{"compound": "CdCoSnSe4", "space_group": "I-4", "method": "DFT (LDA)", "remark": "not the ground state; doubtful: it includes the strain energy of another functional's geometry", "energy of formation [eV/atom]": -0.17}
{"compound": "KRbAg2O4", "space_group": "Amm2", "system": "at 7.5 GPa", "method": "WC", "calculated band gap [eV]": 0.73}